{"compound": "(101) surface of α-cristobalite SiO2 with a single-silanol density of 4.9 nm⁻²", "system": "etch step (*O)3Hf(OH) + HF(g) + H2O(g) → (*O)3HfF + H2O(g) + H2O(g) (HF replacing OH, with H2O as the proton's relay; Hf in place of the reacting Si atom), A_cell = 1.63 nm²", "method": "HSE06-D3(BJ)//r2SCAN+rVV10", "calculated gap of the thin slab with its surface states (before the step) [eV]": 7.62, "highest occupied level of the slab (before the step, relative to vacuum) [eV]": -9.07, "lowest unoccupied level of the slab (before the step, relative to vacuum) [eV]": -1.45, "calculated gap of the thin slab with its surface states (after the step, with any gaseous product gone) [eV]": 7.66, "highest occupied level of the slab (after the step, with any gaseous product gone, relative to vacuum) [eV]": -9.10, "lowest unoccupied level of the slab (after the step, with any gaseous product gone, relative to vacuum) [eV]": -1.44}
{"compound": "H-terminated Si(111)", "system": "reaction AsH3(g) + H* → AsH2* + H2(g) (exchange with a surface group; the two bonds swap partners) at a surface Si atom, A_cell = 1.15 nm²", "method": "HSE06-D3(BJ)//r2SCAN+rVV10", "remark": "its k-points omit Γ, so the gap may be too wide", "calculated gap of the thin slab with its surface states (before the step) [eV]": 1.68, "highest occupied level of the slab (before the step, relative to vacuum) [eV]": -5.24, "lowest unoccupied level of the slab (before the step, relative to vacuum) [eV]": -3.56, "calculated gap of the thin slab with its surface states (at the transition state) [eV]": 1.68, "calculated gap of the thin slab with its surface states (after the step, with any gaseous product gone) [eV]": 1.68, "highest occupied level of the slab (after the step, with any gaseous product gone, relative to vacuum) [eV]": -5.25}
{"compound": "β-Si3N4(0001) with 6.0 NH2 and 6.0 NH per nm²", "system": "etch step (*N)2(*NH)Ge(NH2) + HF(g) → (*N)2(*NH)GeF + NH3(g) (HF replacing NH2; Ge in place of the reacting Si atom), 1.50 nm² cell", "method": "r2SCAN+rVV10", "remark": "the saddle covers only a later part of the step", "calculated gap of the thin slab with its surface states (at the transition state) [eV]": 3.49}